Simulation summary

formula, space group, case, method, remark, result, measured
FeTlO2, "R3m, rhombohedral", -, r2SCAN+U, -, total magnetic moment per atom 0.00 μB/atom, -
CaN4, I4/mmm, -, DFT-r2SCAN, -, √⟨v_F²⟩ 3.71 10⁵ m/s, -
Bi3PbIn3Ni7Zr6Th, "R3, rhombohedral", "temperature: 900, bands: hse06, doping: 19", "Boltzmann transport in two models of scattering (r2SCAN's bands fitted to HSE06's, with spin-orbit coupling)", -, two-signed Seebeck coefficient at 900 K -149 μV K⁻¹, -
AuBa2P, "Cmcm, orthorhombic", -, r2SCAN's bands fitted to HSE06's (with spin-orbit coupling), -, SOC-included HSE06 gap of the input bands 0.60 eV, -
K2Se3 (potassium triselenide), "Aea2, orthorhombic", -, DFT-HSE06, -, calculated minimum direct band gap 1.58 eV; calculated E_gap with SO coupling 1.57 eV, -
Ge7Se, "C2/m, monoclinic", -, Boltzmann equation in r2SCAN+rVV10, -, fractional contribution of intermode tunnelling to κ_ph at T = 300 K from the phonon Boltzmann equation in r2SCAN 3.19 %; mean relative phonon linewidth at 300 K (r2SCAN) 0.9 %, -
delafossite RhCuO2, -, temperature: 300, Boltzmann equation in the hybrid HSE06, -, "orientation-averaged phonon thermal conductivity at 300 K calculated with the HSE06 hybrid functional 112.2 W/mK; HSE06-BTE phonon thermal conductivity at 300 K, minimised over all directions 100.79 W/mK; anisotropy factor κ_lat(max)/κ_lat(min) at T = 300 K from the BTE with the HSE06 hybrid functional 1.17; mean ratio of phonon linewidth to phonon frequency at 300 K from the Boltzmann equation with HSE06 force constants 0.35 %; ratio of coherences' conductivity κ_C to total lattice thermal conductivity at 300 K (Boltzmann equation, HSE06) 0.07 %", -
W2Si3As3S4, "P-6, hexagonal", (11-25) surface plane, r2SCAN+D4, may be polar, surface energy 1.01 J/m², -
KHTe, "Pbca, orthorhombic", (001) surface plane, r2SCAN+rVV10, -, surface energy 0.15 J/m², -
rock-salt magnesium sulfide, "Fm-3m, cubic", "temperature: 300, grain: 20", "Boltzmann equation in PET-MAD, on a structure that the potential relaxed and DFT didn't", -, mean phonon thermal conductivity κ_ph at 300 K and 20 nm grain size from the Boltzmann transport equation with a machine-learned interatomic potential 7.92 W/mK, -
Cd3Li2Te4, "P-43m, cubic", -, a fit to the RPA's screening (on r2SCAN's bands), -, screening wavenumber 1.12 Å⁻¹, -
2H-molybdenum diselenide, -, -, r2SCAN+rVV10, -, mass per unit volume 6.72 g/cc; energy above the lowest-energy combination of other phases 6 meV/atom; cohesion energy 4.55 eV per atom, "density = 6.9 g/cm³ (2H), cohesive energy = 4.55 eV per atom (heats of formation)"
NaTl-type lithium aluminide, -, spin-orbit: if heavy, anisotropic Eliashberg theory in r2SCAN, -, "T_c (anisotropic Eliashberg, r2SCAN, any SOC correction included) 0.0 K", -
Hg4K3RbSb4Te10Se2, "P1, triclinic", -, DFT-r2SCAN, -, "phononic thermal conductivity κ_ph parallel to the crystallographic a axis at 300 K from the BTE at the r2SCAN level 0.18 W/mK; κ_L along b at 300 K (r2SCAN, phonon BTE) 0.29 W/mK; lattice thermal conductivity κ_L in the c direction at 300 K from the phonon BTE with the r2SCAN functional 0.32 W/mK; Λ at κ_cum/κ_L = 0.5 (r2SCAN phonon BTE, 300 K) 9.4 nm; isotropic average of the lattice thermal conductivity tensor at 300 K without isotopic disorder (phonon Boltzmann equation, r2SCAN meta-GGA) 0.26 W/mK; 4-phonon to total scattering rate ratio for heat-carrying modes (phonon BTE, r2SCAN, 300 K) 18.0 %", -
Ge2As2S7, "Pna2_1, orthorhombic", -, DFT-HSE06, -, calculated minimum direct band gap 3.34 eV, -
Sn(BF4)2, P4/nnc, -, HSE06+D3, -, calculated minimum direct band gap 7.14 eV; mass per unit volume 2.90 g/cc; energy above the lowest-energy combination of other phases -23 meV/atom, -
CdBiBa2O6, "Fm-3m, cubic", -, G₀W₀@r2SCAN, -, reduction in band dispersion at E_F by G₀W₀ corrections to r²SCAN -4 %; occupied quasiparticle bandwidth from one-shot GW on r2SCAN 7.37 eV; G0W0 quasiparticle weight at the Fermi level (r2SCAN starting point) 0.54, -
PtPbSe, "Pca2_1, orthorhombic", -, r2SCAN+rVV10, -, average volume per atom 21.8 A^3/atom, -
Na7C8S3, Pmm2, (001) surface, DFT-r2SCAN, -, surface energy 0.16 J/m², -
Cd4Sr4Na12GeTe12, "I23, cubic", -, DFT-r2SCAN, -, calculated minimum direct band gap 1.57 eV, -
monoclinic gallium(III) selenide, -, (021) surface plane, DFT-r2SCAN, -, surface energy 0.47 J/m², -
AlBe30CuSe32, "P-42m, tetragonal", temperature: 300, "Boltzmann equation in PET-MAD, on a structure that the potential relaxed and DFT didn't", -, "MLIP-BTE ⟨κ_lat⟩ at 300 K 34.56 W/mK; isotopically pure mean κ_L at 300 K (MLIP, BTE) 51.41 W/mK; average phonon broadening relative to mode frequency at 300 K from the BTE with a machine-learning force field 0.25 %; relative coherence contribution to the lattice thermal conductivity at 300 K (BTE, machine-learned potential) 3.39 %; fractional four-phonon scattering rate Γ_4/Γ_tot of heat-carrying phonons at 300 K from the Boltzmann transport equation (BTE) using an ML interatomic potential 8.5 %; phonon mean free path at 50% cumulative lattice thermal conductivity at 300 K (BTE, machine-learning potential) 103.6 nm", -
MnV4O10, C2, -, r2SCANh, -, maximum local magnetic moment 3.28 μB; magnetization 0.54 T; FM stabilisation energy against the most favourable competing order 2 meV per magnetic atom, -
HfTe, "P-6m2, hexagonal", (21-31) surface plane, DFT-PBEsol, -, surface energy 1.07 J/m², -